* TiTaTe4 [P-3m1]: r2SCAN+rVV10 smallest principal plasma frequency 1.33 eV, free-carrier plasma frequency along the direction where it is highest 3.94 eV, plasma frequency ωp along a 3.94 eV, intraband plasma frequency for b-axis polarisation 3.94 eV, plasma frequency along the c axis 1.33 eV, vF (rms) 4.31 10⁵ m/s